Compound  Case  Method  Remark  Result
MoO(OH)Cl2(ads) → MoOCl2(ads) + OH(ads) on Mo(111)  -  RPBE//rev-vdW-DF2  this method puts whole depositions too far uphill  surface reaction energy ΔE, each adsorbate in its own cell -0.36 eV
the reaction CCCCC* → CCCC* + C* on Ru(0001)  -  optB88-vdW//rev-vdW-DF2  not checked against measurements  surface reaction energy ΔE, each adsorbate in its own cell -0.21 eV
a-SiO2 (4.1 OH/nm²)  reaction O-H* + CoCp2 → O-Co(C5H5)* + CpH (CoCp2 = bis(cyclopentadienyl)cobalt), 1.45 nm² cell  optB88-vdW//r²SCAN+rVV10  not checked against measurements; its electronic state is in doubt; one patch of a glass that a learned potential made; other bonds change too; the slab has a lower form  reaction energy from the separated reactants to the separated products 0.67 eV; by-product desorption energy 1.55 eV